Calculated properties

According to Boltzmann equation in r2SCAN+rVV10, orthorhombic CsGaSb3As (Pnma) (temperature: 300) has an average κL at 300 K (BTE, r2SCAN) of 1.85 W/m·K, a lattice thermal conductivity along the least conductive direction at 300 K (BTE, r2SCAN) of 0.89 W/m·K, a max/min LTC anisotropy at 300 K (DFT-r2SCAN + BTE) of 4.23, a mean phonon Γ/ω at 300 K (r2SCAN BTE) of 0.96 % and a wave-like tunneling fraction of the lattice thermal conductivity at 300 K from the Boltzmann transport equation with r2SCAN of 4.49 %.
According to DFT (r2SCAN), rhombohedral AlRhO3 (R-3) has an ε_elec from r2SCAN of 5.84.
According to DFT (r2SCAN), the (111) surface of tetragonal MoTc4Si3 (I4/mcm) has a work function Φ of 4.52 eV.
According to r2SCAN, for the best-conducting or the mean polarisation, rhombohedral MgSn6O12 (R-3) has an energy ħω_pl of the lowest plasma resonance (highest-conductivity or mean polarisation) of 1.83 eV.
According to DFT (r2SCAN), Ti2MoSi2N6 (P63/mmc) has an incompressibility of 113 GPa.
At the DFT (PBEsol) level, trigonal Na2Al4O7 (P-3) shows a cell volume per atom of 10.4 A^3/atom.
At the r2SCAN+U level, orthorhombic ThMo2O6 (Pnma) shows a cell volume per atom of 12.9 A^3/atom.
According to anisotropic Eliashberg theory in PBEsol, rhombohedral NaC6 (R-3m) has a Tc obtained by solving the anisotropic Eliashberg equations of 29.3 K.
At the r2SCAN+rVV10 level, the (321) surface of MgIn4N5 (I-4) shows a surface formation energy of 1.87 J/m^2.
According to hybrid DFT (HSE06), tetragonal ordered MgHg0.25Cd0.75ZnAs2 (I4_1) has a calculated Eg (direct) of 0.85 eV.
According to DFT (PBEsol), rhombohedral BaCuZn2 (R-3m) has an incompressibility of 48 GPa.
According to DFT (PBEsol), Li3NiIr5Zn (Cm) has an incompressibility of 182 GPa.
According to r2SCAN+rVV10, monoclinic OsAs4 (P2_1/c) has an incompressibility of 137 GPa.
At the DFT (r2SCAN) level, tetragonal BeGaBO4 (I-4) shows an incompressibility of 173 GPa.
At the DFT (r2SCAN) level, IrP2 (Fdd2) shows a theoretical density of 9.18 g cm⁻³, an energy above the lowest-energy combination of other phases of 29 meV atom⁻¹ and a cohesive energy of 5.43 eV/atom. Experiment gives IrP2 (P21/c) a density of 9.32 g/cm³ (300 K).
At the r2SCAN+rVV10 level, rhombohedral Ag2MgGeTe4 (R-3m) shows a calculated band-gap energy of 0.00 eV.